Calculated properties

- pyrochroite manganese(II) hydroxide (space group P-3m1): r²SCAN E$_f$ -1.4 eV/atom [experiment: formation enthalpy -695.4 kJ/mol, or -1.441 eV/atom (298 K, precipitated)]
- calcium magnesium silicide (space group P-62m), nonmagnetic calculation: r²SCAN E$_f$ -0.5 eV/atom
- zinc phosphorus trisulfide (space group P-1): r²SCAN+rVV10 E$_f$ -0.5 eV/atom
- nickel oxide (Ni$_9$O$_{10}$) (space group Pmmm): r²SCAN+U E$_f$ -1.1 eV/atom
- KHPO$_3$F (space group P2$_1$): r²SCAN+rVV10 E$_f$ -2.3 eV/atom
- Cs$_2$CdTl$_7$ intermetallic (space group P4mm): r²SCAN E$_f$ -0.1 eV/atom
- bismuth antimonide (Bi$_{11}$Sb) (space group Pm): r²SCAN+D4 E$_f$ 0.0 eV/atom
- LaIrIn (space group Pnma): r²SCAN E$_f$ -0.8 eV/atom
- thallium lead telluride (Tl$_2$PbTe$_2$) (space group R-3m): r²SCAN+rVV10 E$_f$ -0.4 eV/atom
- iron titanium nitride (FeTiN$_2$) (space group R-3m), nonmagnetic calculation: r²SCAN+rVV10 E$_f$ -1.0 eV/atom
- Y$_3$HgGa$_5$ intermetallic (space group P-62m), nonmagnetic calculation: r²SCAN E$_f$ -0.7 eV/atom
- TiRuSn$_4$ intermetallic (space group P6$_2$22): r²SCAN E$_f$ -0.2 eV/atom